Computed values

Q: What does r²SCAN+rVV10 give for Ta(110) (Im-3m)/CdS(110) (F-43m)?
A: The minimum atom–atom distance between film and substrate is 2.51 Å and the interface dipole (ID) is 0.46 eV.

Task: estimate the hybrid DFT (HSE06) result for Te in place of N at the interface of Pd(001) on GaN(0001) (1.42×10¹⁴ per cm²) (remark: a coarse k-mesh; an idealized interface; the same calculation in r2SCAN failed its lab check on Si and Ge).
Answer: ΔΦ_Bn (doped − undoped) -0.27 eV

Q: What does DFT (r2SCAN) give for a HfRu/GaSb(100) stack?
A: The interface energy is 1.28 J/m².

Task: estimate the r²SCAN+rVV10 with HSE06 band edges result for the MgH2(110) (P42/mnm)/InGaAs2(100) (P-4m2) [zincblende (110)] heterojunction.
Answer: valence band step from InGaAs2 to MgH2 -2.28 eV and conduction band step from InGaAs2 to MgH2 2.04 eV